DFT results

Cr2VTe4 (C2/m), biaxially strained by -2% in the (001) plane / PBEsol / net magnetic moment μ: 1.03 Bohr magnetons per atom